Calculated properties

Formula & System & Functional & Remark & Result \\
\hline
amorphous TiO2 surface with an OH density of 4.1 nm⁻² & reaction O-[C4H12NSi]* + Ru(EtCp)2 → O-Ru(EtCp)* + [C4H12NSi]EtCp* (Ru(EtCp)2 = bis(ethylcyclopentadienyl)ruthenium) at a full inhibitor layer of bis(dimethylamino)dimethylsilane (bound by SiMe2(NMe2)2 + H* → SiC4H12N* + C2H7N; 2.0 per nm²), less one molecule per cell,, slab cell with a surface area of 1.46 nm² & r²SCAN+rVV10 & an unconfirmed saddle; one patch of a glass that a learned potential made & reacting Si-C distance at the transition state 2.24 Å; reacting Ru-O distance at the transition state 2.61 Å; reacting Si-O distance at the transition state 1.75 Å; smallest of 5 reacting Ru–C interatomic distances at the saddle point 2.14 Å; maximum reacting Ru-C separation at the transition state among 5 2.50 Å \\
amorphous SiO2 surface with an OH density of 4.1 nm⁻² & reaction O-[C3H9Si]* + InMe3 → O-InMe2* + [C3H9Si]Me (InMe3 = trimethylindium) at a full inhibitor layer of (dimethylamino)trimethylsilane (bound by SiMe3(NMe2) + H* → SiC3H9* + C2H7N; 2.8 per nm²), slab cell with a surface area of 1.45 nm² & r²SCAN+rVV10 & one patch of a glass that a learned potential made; the slab has a lower form & reacting Si-C distance at the transition state 2.35 Å; reacting In-O distance at the transition state 2.42 Å; reacting Si-O distance at the transition state 1.93 Å; reacting In-C distance at the transition state 2.33 Å \\
amorphous Al2O3 surface with an OH density of 7.2 nm⁻² & reaction O-[C3H9Si]* + GaMe3 → O-GaMe2* + [C3H9Si]Me (GaMe3 = trimethylgallium) at a full inhibitor layer of (dimethylamino)trimethylsilane (bound by SiMe3(NMe2) + H* → SiC3H9* + C2H7N; 2.7 per nm²), less one molecule per cell,, slab cell with a surface area of 1.11 nm² & r²SCAN+rVV10 & an unconfirmed saddle; one patch of a glass that a learned potential made; the slab has a lower form & reacting Si-C distance at the transition state 2.26 Å; reacting Ga-O distance at the transition state 1.91 Å; reacting Si-O distance at the transition state 1.86 Å; reacting Ga-C distance at the transition state 2.15 Å \\